1. WCo<sub>2</sub>Si<sub>2</sub> (Fmmm): r2SCAN meta-GGA theoretical E<sub>gap</sub> 0.0 eV